When NbMoW2Ru4Co8 (space group I4mm) is calculated with SevenNet-l3i5 (machine-learned potential) (remark: without LO-TO splitting), the highest Γ-point phonon frequency is 269 cm-1. When Zr3NbTi2Ge4 (space group Amm2) (+1.6% biaxial (100) strain at constant perpendicular cell length) is calculated with GGA-PBEsol, the R at 589 nm is 50.44 %, the optical constant n at 589 nm is 3.442, the optical constant k at λ = 589 nm is 2.837, the optical constant n at 193 nm is 1.702 and the optical constant k at λ = 193 nm is 2.840. When Pb4Sn3S6Se (space group Cm) is calculated with SevenNet-0 (machine-learned potential), the atomic volume is 26.9 Å³/atom. We ran GGA-PBEsol on α-CdP2 (under 3 GPa) and found that its m_e* is 0.48 m0. When Pb4S3Te (space group C2/m) (+1.5% axial strain in the [100] direction) is calculated with HSE06 hybrid DFT, the d_max from Te to its first coordination shell is 3.201 Å and the avg. transverse strain ε_T is -0.502 %. When In4GaSb5 (space group I-4) (applied [001]–[100] shear of +6.75%) is calculated with GGA-PBEsol, the average nearest-neighbor distance ⟨d_NN⟩ is 2.727 Å, the smallest first-neighbour distance of indium is 2.792 Å and the d_max from In to its first coordination shell is 2.854 Å. When Ga7PAs4Sb2 (space group R3m) is calculated with HSE06 hybrid DFT, the E_f is -0.37 eV/atom. When In2CoNiSn2 (space group R3m) is calculated with vdW-DF-cx, the DOS within ~0.2 eV of E_F is 0.603 states/eV per atom. We ran GGA-PBEsol on IrRhGe4 (space group P4/mmm) and found that its atomic volume is 17.0 Å³/atom. We ran HSE06 hybrid DFT on InAg2Sn4 (space group C2/m) and found that its DOS within ~0.2 eV of E_F is 0.411 states/eV per atom. When NiPd4In (space group Cmmm) (under 6 GPa) is calculated with r2SCAN meta-GGA, the d_max from Pd to its first coordination shell is 2.797 Å and the volumetric strain is -3.266 %. We ran PET-OMat-S (machine-learned potential) on KNaCu2S2 (space group Pnnm) and found that its E_f is -0.67 eV/atom. We ran GGA-PBEsol on Ti2MnCdC (space group P4/mmm) and found that its c33 is 395.0 GPa, its c44 is 91.00 GPa, its maximum phonon frequency at Γ (simulation cell) is 807.5 cm-1, its VRH Poisson's ratio is 0.283, its v_L (polycrystal) is 6.691 km s⁻¹ and its transverse elastic wave velocity in the polycrystal is 3.678 km s⁻¹. We ran HSE06+D3 on SeS (space group P1) (under 6 GPa) and found that its calculated minimum direct band gap is 1.971 eV and its hole effective mass m_h* harmonically averaged over directions is 0.311 m0. We ran r2SCAN meta-GGA on MnFe2Pt2Pd5 (space group P4mm) ((001) in-plane biaxial strain of -2.4%) and found that its net spin moment is 1.22 μ_B/atom. When SrPb2SnTe3S (space group Pm) is calculated with HLE17 (remark: doubtful), the hole effective mass m_h* harmonically averaged over directions is 0.217 m0.